Calculated properties

In2GaAl3P6 (Pm), neutral In interstitial, 24-atom cell, from the pure elements | MACE-MPA-0 (machine-learned potential) | E_f: 3.0 eV
CsMg4As3 (P4/mmm, #123), neutral cesium interstitial, 32-atom host supercell, chemical potentials taken from the elemental phases | DFT-PBEsol | E_f: 2.1 eV
Hg7ZnSe3Te5 (Cm, #8), neutral missing mercury atom (site 4 of 7), 48-atom host supercell, chemical potentials taken from the elemental phases | DFT-r2SCAN | E_f: 1.5 eV
ordered Hf0.5Ti0.5Se2 (Imma, #74), neutral titanium antisite on the hafnium site, 24-atom host supercell, chemical potentials taken from the elemental phases | r²SCAN+rVV10 (remark: doubtful: it includes the strain energy of another functional's geometry) | E_f: 0.8 eV